DFT results

crystal  symmetry  system  functional  remark  result
gaseous Ni(acac)2  -  10 Pa in 100 Pa of N2, acac: acetylacetonate  unimolecular rate theory on PBE0-D3(BJ)  the same calculation in ωB97M-V missed its lab check on main-group rates; the fastest channel needs a change of spin, so may be far slower; a ground state's spin is unsure  log10 of an upper bound on the total one-step unimolecular decomposition rate in s⁻¹ (100 °C) -16.8; log10 of an upper bound on the total one-step unimolecular decomposition rate in s⁻¹ (200 °C) -9.4; log10 of an upper bound on the total one-step unimolecular decomposition rate in s⁻¹ (300 °C) -5.3; log10 of an upper bound on the total one-step unimolecular decomposition rate in s⁻¹ (400 °C) -2.4; temperature at which an upper bound on the total one-step unimolecular decomposition rate reaches 0.01 s⁻¹ 415 °C
bare, unpassivated (001) surface of the C54 polymorph of TiSi2  -  C atom (in C3H9Si; bonded to 3 H and Si, and to Ti of the surface) of reacted SiHMe3 (split into C3H9Si (on Si and Ti) and H (on Si and Ti)), coverage = 0.64/nm2  RPBE ΔSCF on r2SCAN+rVV10 geometries  its lab check passed, but had no case like this; the thin slab distorts; the surface is metastable, as it has a lower form; other products may be lower  core-level C 1s binding energy (from the Fermi level, calibrated to one measured line) 284.59 eV
monoclinic HfO2  -  ruthenium interstitial, charge +2, spin 1, about Ci symmetry, nucleus: O with 1 Ru at 2.00 Å and 3 Hf at 2.12 to 2.22 Å, 2.0 Å from the atom with the most spin, mean of 2 alike  HSE06  the ground state is unsure  isotropic ¹⁷O hyperfine coupling a -2.56 MHz; axial ¹⁷O hyperfine coupling b (A∥ = a + 2b) -2.70 MHz; quadrupole coupling eQVzz/h of ¹⁷O -3.26 MHz; field-gradient asymmetry η 0.41; net spin on the atom (in its Voronoi cell) 0.047 electrons; net s spin on the atom (in its PAW sphere) 0.001 electrons
clean ruthenium (0001) surface  -  reaction [C4H7O]* + Hf(OtBu)4 → OtBu* + [C4H7O]Hf(OtBu)3* (Hf(OtBu)4 = tetrakis(tert-butoxo)hafnium) at a full inhibitor layer of butanal (bound by butanal → C4H7O* + ½ H2; 3.8 per nm²), less one molecule per cell,, supercell area of 1.57 nm²  rev-vdW-DF2//r2SCAN+rVV10  not checked against measurements  transition-state energy (relative to the separated reactants) 1.60 eV; activation barrier (from the adsorbed state) 2.60 eV; reaction energy (from the separated reactants to the adsorbed products) -0.25 eV
SiOCH model surface of methylated a-SiO2 (2.8 Si-CH3/nm², 1.4 OH/nm²)  -  reaction O-H* + Ru(acac)3 → O-Ru(acac)2* + Hacac (Ru(acac)3 = tris(acetylacetonato)ruthenium) at a full inhibitor layer of bis(dimethylamino)dimethylsilane (bound by SiMe2(NMe2)2 + H* → SiC4H12N* + C2H7N; 0.7 per nm²), 1.45 nm² supercell, gas pressure 10 Pa  transition-state theory on r2SCAN+rVV10  not checked against measurements; crowded by its periodic images; one patch of a glass that a learned potential made; the slab may have a lower form; with estimated vibrations  log10 of the net rate per site in s⁻¹, ignoring competing reactions (150 °C) -23.3; log10 of the net rate per site in s⁻¹, ignoring competing reactions (250 °C) -19.8; log10 of the net rate per site in s⁻¹, ignoring competing reactions (350 °C) -17.4
SiC  F-43m  30° Shockley partial, Burgers vector 1/6⟨112⟩, line along ⟨110⟩, glide plane (111), core structure: shuffle set, without the glide set's core column, dipole array with cores 14 Å apart  r2SCAN  not checked against measurements  prelogarithmic elastic factor 0.319 eV/Å; excess volume per unit length (mean of the C and Si cores) 3.1 Å³/Å
a Si dangling bond (backed by three Si) near the interface of HfO2 on Si(001)  -  0.7 Å into the Si from interface 2, the lower (001) face of Si against HfO2  HSE06  one site in one model; one charge is only metastable; this method failed its lab check  transition level above valence band of Si (+1/0) -0.11 eV
amorphous In-Ga-Zn oxide (In:Ga:Zn = 3:1:2)  -  O atom (bonded to 2 In and 2 Zn at 1.97 to 2.21 Å), defect-free, quenched sample 5  r2SCAN  such values missed their lab check; a learned potential made the glass  quadrupole coupling C_Q of ¹⁷O -1.68 MHz; field-gradient asymmetry η 0.47
amorphous Al2O3 film surface with an areal OH density of 7.2/nm²  -  reaction [C4H9O3P]H* + Hf(NMe2)4 → [C4H9O3P]Hf(NMe2)3* + HNMe2 (Hf(NMe2)4 = tetrakis(dimethylamido)hafnium) at a full inhibitor layer of butylphosphonic acid (bound by BuPO3H2 + OH* → PC4H10O3* + H2O; 5.4 per nm²), 1.11 nm² supercell, gas pressure 10 Pa  transition-state theory on HSE06-D3(BJ)//r2SCAN+rVV10  not checked against measurements; from a constrained structure, not a true saddle; one patch of a glass that a learned potential made; the reference layer relaxed to a lower form; the slab has a lower form; the top may be a constrained point on the way into the layer; with estimated vibrations  Arrhenius activation energy of the reaction from the adsorbed state (250 °C) 1.16 eV; log10 of the rate constant of the reaction from the adsorbed state in s⁻¹ (250 °C) -1.3; log10 of the reaction probability per collision (250 °C) -15.1
Ga–Sc co-doped polar o-phase ZrO2 (Pca2_1) with Ga on 3.12% and Sc on 3.12% of cation sites, compensated by vacancies on 1.56% of O sites  -  fully relaxed, one Zr30GaScO63 SQS, uniform switching through the tetragonal P4_2/nmc structure  r2SCAN+rVV10  not checked against measurements  switching barrier 38.6 meV per formula unit; energy of the reversed state relative to the start, with the dopants left in place 31.8 meV per formula unit; spontaneous polarization (half the charge switched along c) 46.8 μC/cm²
bare silicon (001) surface with a 2×1 reconstruction  -  band of the Si-H stretch of SiH bonded to three Si (one mode per cell) at the reacting site after the step SnH4(g) → SnH3* + H* (at the two atoms of one dimer (bare Si and bare Si)), simulation cell of 2.4 nm²  r2SCAN+rVV10  the product may have lower forms  harmonic wavenumber 2160 cm-1; anharmonic wavenumber (Morse estimate) 2079 cm-1; harmonic wavenumber with D in place of H 1553 cm-1
Σ15 (5-12)[11-2] symmetric tilt grain boundary in bcc Nb  -  -  r2SCAN  -  shortest Nb-Nb distance 2.53 Å
aqueous cleavage of the Si-H bond of Si(OSiH3)3-H (a cluster model of silicon's native oxide) by water (helped by HF)  -  extra explicit waters: 3, etchant: 1 M, mechanism: associative  ωB97M-V/C-PCM//B3LYP-D4  this method missed its lab check  Gibbs energy barrier at 25 °C (largest rise from the reactants or any minimum reached first) 129.9 kJ/mol; log10 of the Eyring rate per bond in s⁻¹ (25 °C, 1 mol/L of etchant) -10.0
wurtzite GaN  P63mc  interstitial As  G0W0 from r2SCAN + r2SCAN relaxation energies  a lower state may be missing; an unsure finite-size correction; the host's gap may be too narrow; not converged with the cell's size; not checked against measurements  transition level above valence band (+3/+1) 1.37 eV
amorphous InGaZnO4 (cooled at 270 K/ps)  -  H atom (neighbours Ga at 1.57 Å (which has 3 O); nearest O at 2.66 and 2.68 Å) at an O vacancy holding one H (charge -1; as H on metal; the missing O was bonded to 2 In, 1 Ga and 1 Zn; nearest metals In at 1.9 Å, Ga at 1.9 Å, Zn at 2.0 Å, In at 2.7 Å and Ga at 3.6 Å)  r2SCAN  such values missed their lab check, which had only other elements; a learned potential made the glass; it may ionize in a larger cell; metals trap two of the electrons, and in HSE06 such forms are almost never as stable as charge +1  quadrupole coupling C_Q of ²H 0.072 MHz; field-gradient asymmetry η 0.06
a parallel bilayer of WSe2 midway between AbA BcB and AbA CaC stacking  -  under a vertical pressure of 1 GPa, sites lettered from the bottom, anions in capitals  HSE06-D3(BJ) on r2SCAN+rVV10 geometries  not checked against measurements; sensitive to the layer spacing, which this method didn't relax  energy (enthalpy) relative to AbA BcB stacking 36.41 meV per unit cell